Within r2SCAN on r2SCAN+rVV10 geometries, a surface O atom (bonded to Si, and to W of the adsorbate; 0.4 Å below the adsorbate-free surface's top heavy atom; one of 3 alike) beside the adsorbed product of the step O-H* + (O)2WF4* → (O)3WF3* + HF (earlier: WF6 binds at O-H and loses F as HF, then the grafted group loses F as HF to another O-H) on amorphous SiO2 bearing 4.1 OH groups per square nanometer (areal coverage of 0.69 per square nanometer) (remark: one small patch, and a learned potential made the glass; the surface is metastable, as it has a lower form; the product may have lower forms) is found to have a Q_Bader of O (ground state) of -1.31 e, a Bader atomic charge q(O) in the core-hole final state, hole charge counted of -0.79 e and an initial-state ΔBE(O 1s) range across like atoms (max − min) of 0.36 eV. A Tc interstitial defect in c-silicon (M_tot = 0 μ_B at q = +1, M_tot = 1 μ_B at q = 0) was studied in HISS (remark: such values missed their lab check), where its full width at half maximum of the emission band at 0 K for electron capture at charge +1 equals 0.05 eV and its FWHM at 0 K of the luminescence from hole capture by a centre of charge 0 equals 0.06 eV. Tc on Ga's site in CuAu-I ordered InGaAs2 (P-4m2) (net spin 1 μB at charge +1 and 0 μB at charge 0) was studied in HISS (remark: such values missed their lab check), where its photon energy of vertical emission on electron capture at charge +1, if radiative equals 0.57 eV, its vertical photoionization energy for electron emission from charge state 0 equals 0.74 eV, its vertical emission energy for radiative hole capture at charge state 0 equals 0.21 eV and its vertical valence-band-to-defect transition energy, initial charge +1 equals 0.38 eV. Within PBEsol on r2SCAN geometries, vacancy-mediated Ru diffusion in molybdenum monocarbide (P-6m2) (Mo-site substitutional–vacancy pair, vacancy also on the Mo site) (remark: the same calculation in r2SCAN missed its lab check) is found to have an Ea for diffusion at constant cv of 3.22 eV. Within B3LYP-D4/C-PCM with no outer waters, aqueous [TiO(C3H2O4)(OH)2]²⁻ (distorted square pyramidal, singlet, ligand bound by 2 carboxyl O; ligand, in any protonation state: malonate) is found to have a max. harmonic vib. freq. of 3812 cm-1. Within r2SCAN, a Zn atom (bonded to 4 O at 1.87 to 2.10 Å) in amorphous indium zinc oxide with an atomic In:Zn ratio of 1:3 (quenched, defect-free, sample ID 2) (remark: such values missed their lab check; a learned potential made the glass) is found to have a C_Q(⁶⁷Zn) of -26.3 MHz and an asymmetry ηQ of the quadrupole coupling tensor of 0.85. Within LAK on r2SCAN geometries, a Ga atom (bonded to 4 O; 3.94 Å from the defect) at an O vacancy holding two H (charge 0; as two H on metals; the missing O was bonded to 2 Ga and 1 Zn; nearest metals Ga at 1.7 Å, Ga at 1.9 Å, Zn at 3.4 Å, In at 3.9 Å and Ga at 4.1 Å) in low-density non-crystalline InGaZnO4 (mass density 5.24 g/cm³) (remark: such values missed their lab check; a learned potential made the glass) is found to have a nuclear quadrupole coupling constant C_Q of ⁷¹Ga of -13.6 MHz. An O atom (bonded to 3 In and 2 Zn; to 2 In and 2 Zn without the defect; 3.73 Å from the defect) at an O vacancy (charge 0; the missing O was bonded to 4 In; nearest metals In at 1.9 Å, In at 2.1 Å, In at 2.2 Å, In at 2.4 Å and Zn at 3.5 Å) in amorphous indium zinc oxide with an atomic In:Zn ratio of 1:1 was studied in r2SCAN (remark: not checked against measurements; a learned potential made the glass; it may ionize in a larger cell; with the core hole its sign may differ), where its ΔEB(O 1s, initial state) with respect to the pristine-film O average equals -0.16 eV and its initial-state O 1s core-level binding energy shift relative to the same atom in the defect-free structure equals 0.14 eV. the Σ3 (55-4)/(-1-18) [1-10] asymmetric tilt grain boundary in aluminum, fcc phase was studied in r2SCAN (remark: this method missed its lab check), where its EGB equals 0.505 J/m² and its area-normalized excess volume equals 0.30 Å. gaseous GeO(OH)⁺ (singlet, cation of: hydroxooxogermanium) was studied in ωB97X-D3(BJ), where its ZPVE equals 0.427 eV. the solution-phase reaction Si(OH)3(CH3) + HF → CH4 + SiF(OH)3 (solvent: water) (1 M undissociated species in pure water, implicit solvent only) was studied in r2SCAN-D4/SMD//B3LYP-D4 (remark: checked against only a few measurements; the continuum hydrates HF too weakly), where its ΔG_rxn at 25 °C equals -139.9 kJ mol⁻¹. The reaction MoO2Cl2 → MoO2Cl* + Cl* at a full inhibitor layer of ethanol (bound by EtOH → C2H5O* + ½ H2; 5.9 per nm²) on pristine Mo(110) (supercell area 1.54 nm², p_gas = 10 Pa) was studied in transition-state theory on r2SCAN+rVV10 (remark: not checked against measurements; from a constrained structure, not a true saddle; the adsorbed precursor is ionized, so this holds only at about one per cell; the inhibitors move aside, over an unknown barrier; the top may be a constrained point on the way into the layer; with estimated vibrations), where its Arrhenius activation energy at 400 °C, relative to the adsorbed state equals 0.14 eV, its log10(A / s⁻¹) for the reaction from the adsorbed state at 400 °C equals 11.8 and its log10 of the surface reaction rate constant relative to the adsorbed state, k in s⁻¹, T = 400 °C equals 10.8. wurtzite-type ZnO with lithium substituted on 16.7% and boron on 16.7% of the cation sites (zero stress, one Zn32Li8B8O48 special quasirandom structure (SQS), single-domain) was studied in PBEsol (remark: the same calculation in r2SCAN+rVV10 missed its lab check), where its piezoelectric strain constant d33 equals 13.7 pm/V, its piezoelectric strain constant d31 equals -5.9 pm/V, its piezoelectric strain constant d15 equals -9.0 pm/V and its d33,f with in-plane substrate clamping, along c equals 8.12 pm/V. the surface reaction CH2C(CH2)O(ads) + O(ads) → CH2C(CH)O(ads) + OH(ads) on Ru(10-15) was studied in optB88-vdW//rev-vdW-DF2 (remark: not checked against measurements), where its reaction energy with each species adsorbed separately equals 0.40 eV. Within r2SCAN, O-site F in amorphous In-Ga mixed oxide ([In]:[Ga] = 1:1) (at an O site originally bonded to Ga at 1.82 Å, In at 2.03 Å, Ga at 2.11 Å) (remark: a learned potential made the glass; not checked against measurements; one site in one model) is found to have an energy of the oxygen vacancy filling reaction with half a molecule of F2 (defect charge 0 unfilled and +1 filled, Fermi level at the conduction band minimum, negative if favoured) of -4.04 eV and an energy of the oxygen vacancy filling reaction with half a molecule of F2 (defect charge +2 unfilled and +1 filled, Fermi level at the conduction band minimum, negative if favoured) of -5.26 eV. Within PBEsol ΔSCF on r2SCAN geometries, the complex formed by a H interstitial defect and F at the O position in beta-gallium(III) oxide (C2/m) (charge 0, on the O site with 3 Ga at 1.84 to 1.94 Å, atom: Ga with 1 H at 1.61 Å, 3 O at 1.86 to 1.89 Å and 1 F at 2.08 Å, 1.6 Å from the defect) (remark: such values missed their lab check, which had only other elements) is found to have a Ga 2p binding energy shift with respect to the corresponding site in the pristine bulk of -0.23 eV and a Ga 2p BE shift referenced to the mean over Ga sites in the pristine host of -0.17 eV. Within r2SCAN+rVV10 on rev-vdW-DF2 geometries, an ordered monolayer of the phosphonic acid C12H27O3P (R-PO(OH)2 → RPO3* + H2, R = dodecyl) on bare Cu(111) (5.21 molecules per nm², 2 per cell) (remark: not checked against measurements) is found to have a work function of the unfunctionalized surface of 4.95 eV. Within PBE0-D3(BJ), gaseous SiCl2(NHMe2) is found to have a r(Si-Cl) between the central atom and the ligand of 2.150 Å, a r(Si-N) between the central atom and the ligand of 2.027 Å, an IAO atomic charge at the Si center of 0.48 e and a net Bader charge on the Si center of 1.52 e. Within r2SCAN, Al at the Σ5 symmetric tilt grain boundary on the (210) plane with [001] tilt axis in fcc Rh (optimal segregation site, A = 0.81 nm² per solute atom) is found to have a shortest Al–Rh interatomic distance involving the solute of 2.36 Å, a Bader charge of the Al solute of 2.07 e and a Voronoi atomic volume of segregated Al of 14.1 Å^3. the reaction Ti(C6H6)(NH2)* → Ti(C6H6)* + NH2* on N/Ti-terminated TiN(100) was studied in harmonic transition-state theory on optB88-vdW//rev-vdW-DF2 (remark: the same calculation in rev-vdW-DF2 missed its lab check on barriers), where its log10 of the rate constant of the forward reaction in s⁻¹ at 200 °C equals -2.8, its log10 of the rate constant of the forward reaction in s⁻¹ at 300 °C equals 0.0, its log10 of the rate constant of the forward reaction in s⁻¹ at 400 °C equals 1.9 and its log10 of the reverse rate constant in s⁻¹ at 300 °C, per site at unit coverages equals 10.7. Within B2GP-PLYP-D3(BJ)//ωB97X-D3(BJ), O⁺ fragment ion production via e⁻ + (COF)2 → CFCFO + O⁺ + 2e⁻ in the gas phase (parent molecule: oxalyl fluoride) (remark: this method's mean absolute error is over its lab check's limit; a ground state's spin is unsure) is found to have a thermochemical reaction threshold ΔE(0 K) of 21.35 eV. anion dissociation (Si(CF3)F2⁻ → Si(CF3)F + F⁻, gas phase) was studied in ωB97M-V//ωB97X-D3(BJ) (remark: not checked against measurements), where its dissociation energy (T = 0 K) equals 4.32 eV. Within PBEsol ΔSCF on r2SCAN+rVV10 geometries, a C atom (bonded to 2 H, N and C; one of 4 alike) of intact adsorbed Zr(NEtMe)4 on bare α-Al2O3(0001) (coverage 0.73 per nm²) (remark: its lab check passed, but had no case like this) is found to have a C 1s core-electron binding energy (CEBE) from the adsorbate-free substrate's vacuum level on a scale anchored to one measured line of 290.58 eV. Within PBE0-D3(BJ), gaseous Ti(MeCp)(OEt)3 is found to have an electric dipole moment of 0.66 D, an E(HOMO) of -6.70 eV, a computed HOMO/LUMO gap, ΔEH-L of 6.06 eV, an E_ZPVE of 848.8 kJ mol⁻¹, a S⦵(298 K) of 616 J/(mol K) and a harmonic vibrational frequency of the most intense IR band of 1179 cm-1. Within harmonic transition-state theory on rev-vdW-DF2, the reaction SiF2N(CH3)2* → SiFN(CH3)2* + F* on Co/Si-terminated CoSi(100) (remark: this method missed its lab check on barriers) is found to have a log10 of the rate constant of the forward reaction in s⁻¹ at 200 °C of 1.0, a log10 of the rate constant of the forward reaction in s⁻¹ at 300 °C of 3.0, a log10 of the rate constant of the forward reaction in s⁻¹ at 400 °C of 4.4 and a log10 of the reverse rate constant in s⁻¹ at 300 °C, per site at unit coverages of 9.9. Within PBEsol on r2SCAN geometries, an excess In atom in non-crystalline Al2O3 (most stable site in each amorphous cell, cell-averaged) (remark: not checked against measurements; a learned potential made the glass) is found to have an ε(+3/+1) − Ev of 1.37 eV and an ε(+1/0) − Ev of 3.31 eV. Within r2SCAN, a Zn atom (bonded to 4 O; 3.87 Å from the defect) at an O vacancy holding one H (charge -1; as H on metal; the missing O was bonded to 1 In, 1 Ga and 2 Zn; nearest metals Zn at 2.0 Å, Ga at 2.0 Å, In at 2.1 Å, Zn at 2.3 Å and Zn at 3.4 Å) in In-Ga-Zn oxide (amorphous, 1:1:2 metal atomic ratio) (remark: such values missed their lab check; a learned potential made the glass; it may ionize in a larger cell; metals trap two of the electrons, and in HSE06 such forms are almost never as stable as charge +1) is found to have a C_Q(⁶⁷Zn) of 17.6 MHz and an asymmetry ηQ of the quadrupole coupling tensor of 0.58. Interstitial Pt in alpha-Si3N4 (P31c) was studied in HSE06, where its nearest-neighbour Pt–N distance, charge state +2 equals 2.12 Å, its nearest-neighbour Pt–N distance, charge state +1 equals 2.16 Å, its nearest-neighbour Pt–N distance, charge state 0 equals 2.14 Å, its nearest-neighbour Pt–Si distance, charge state -2 equals 2.34 Å and its nearest-neighbour Pt–Si distance, charge state -4 equals 2.35 Å. wurtzite-type ZnO with beryllium substituted on 33.3% of the cation sites (σ = 0, single SQS configuration, Zn32Be16O48) was studied in r2SCAN+rVV10, where its effective number of nearest neighbors of Zn equals 4.0, its mean interatomic distance from Zn to its bonded neighbors equals 1.955 Å, its effective number of nearest neighbors of Be equals 3.8, its mean interatomic distance from Be to its bonded neighbors equals 1.676 Å, its effective number of nearest neighbors of O equals 3.3 and its mean interatomic distance from O to its bonded neighbors equals 1.803 Å. Within PBE0-D3(BJ), the gas-phase reaction SiH2(NEt2)2 + H2O → SiH2(NEt2)(OH) + HNEt2 is found to have an absolute value of the TS imaginary frequency of 1044 cm-1, an O-H distance of the breaking bond at the TS of 1.225 Å, a Si-N distance of the breaking bond at the TS of 1.866 Å, a length of the incipient N-H bond at the first-order saddle point of 1.256 Å and a length of the incipient Si-O bond at the first-order saddle point of 2.143 Å. Pca2₁ HfO2 with 3.12% Ca on cation sites, compensated by vacancies on 1.56% of O sites ((111) film, biaxial strain ε = -3%, one quasi-random cation arrangement in a Hf31CaO63 cell) was studied in r2SCAN+rVV10 (remark: not checked against measurements), where its ⟨ε^S⟩, static relative permittivity equals 20.1, its clamped out-of-plane dielectric constant of the film (static) equals 22.3, its ⟨ε∞⟩ equals 4.69, its εaa(0) at fixed strain, a being the long axis equals 17.5, its strain-clamped static dielectric constant εbb equals 20.5 and its static dielectric constant along the polar c axis at fixed strain equals 22.2. Within a collision-limit estimate on CCSD(T)//PBE0-D3(BJ), the gas-phase reaction Ag(hfac)(NCMe) → Ag(hfac) + MeCN (NCMe: acetonitrile, hfac: hexafluoroacetylacetonato) (remark: not checked against measurements) is found to have an upper-bound log10 k(p→∞) at 200 °C, with k in s⁻¹ of 5.6, an upper-bound log10 k(p→∞) at 300 °C, with k in s⁻¹ of 7.6 and an upper-bound log10 k(p→∞) at 400 °C, with k in s⁻¹ of 8.9.